Simulation summary

[optB88-vdW//rev-vdW-DF2] OH adsorbate on the Ir(211) slab with a pre-existing adlayer of 1.6 Cp rings/nm², 1.82 nm² of surface per periodic cell (remark: the same calculation in rev-vdW-DF2 missed its lab check on clean surfaces): formation energy (reference species: H2O(g), H2(g)) = -0.60 eV
[optB88-vdW//rev-vdW-DF2] NH on Rh(100) (remark: the same calculation in rev-vdW-DF2 missed its lab check): formation energy (reference species: NH3(g), H2(g)) = -0.44 eV